Calculated properties

| Compound | Space group | Method | Computed bandgap [eV] |
|---|---|---|---|
| AgIn2SbTe2 | I-4m2 | HSE | 0.50 |
| MgAlCrO4 | Imma | HSE | 5.22 |